Simulation summary

We ran r2SCAN on HSE06 geometries on an In monovacancy (V_In) in bixbyite In₂O₃ [Ia3̄] (charge +2, spin 3/2, on the In site with 6 O at a mean 2.19 Å, about C2 symmetry, nucleus: In with 6 O at 2.10 to 2.27 Å, 2.27 Å from the atom with the most spin, mean of 2 alike) (remark: a lower, rearranged state exists; the state is in doubt; the ground state is unsure) and found that its quadrupole coupling eQVzz/h of ¹¹⁵In is 122 MHz and its net spin on the atom (in its Voronoi cell) is -0.005 electrons.
We ran r2SCAN on HSE06 geometries on the Hf–O complex (Hf_In–Oᵢ) in monoclinic InGaZnO₄ [P2/m] (Ga and Zn ordered in rows, charge +2, spin 1/2, on the In site with 6 O at a mean 2.19 Å, about Cs symmetry, nucleus: In with 6 O at 2.16 to 2.24 Å, 4.76 Å from the atom with the most spin) and found that its quadrupole coupling eQVzz/h of ¹¹⁵In is 177 MHz and its net spin on the atom (in its Voronoi cell) is 0.000 electrons.